Computed values

At the PBE level, the (010) MgCdZn₂O₄ surface (Amm2) (12.0 Å film) shows a work function of 5.45 eV.
According to r²SCAN, a Cl-on-S substitution in Pb₂STe (R3̄m) (1 in 7) (remark: doubtful: it includes the strain energy of another functional's geometry) has a substitution energy of -0.43 eV.
According to PBEsol, a vanadium-on-Ti substitution in rutile TiO₂ (1 in 8) has a largest spin moment on one atom of 0.831 μB.
At the HSE06@PBE level, the (11-20) surface of MgCdSSe (P3m1) (4.2 Å film) shows an electron affinity of 3.32 eV.
According to optB88-vdW, Ti₃CN₂ (Immm) (remark: doubtful: it includes the strain energy of another functional's geometry) has a formation energy of -1.67 eV/atom.
According to MACE-MPA-0 (machine-learned potential), PtCoSi₄ (R3̄m) has a volume of 14.6 Å³/atom.
At the r²SCAN level, the (010) Cd₂Hg₃Se₂Te₃ surface (Cm) (6.9 Å film) shows a surface energy of 0.23 J/m2.
At the PBE+D3(BJ) level, Ba₂CaPbO (P4/mmm) shows a bulk modulus of 40 GPa.
At the PBE level, HfTa4NbN6 (Cm) shows a formation energy of -1.03 eV/atom.
According to PBEsol, Ba₃SrZr₂Sn₂O₁₂ (I4mm) has a volume of 14.2 Å³/atom.
According to PET-OMat-S (machine-learned potential), La₁₂AlGaAs₂ (I4/mmm) has a volume of 29.5 Å³/atom.
According to PBE0@PBE, the (112̄0) InGaAlP₃ surface (P3m1) (6.0 Å film) has a theoretical smallest direct gap of 2.138 eV.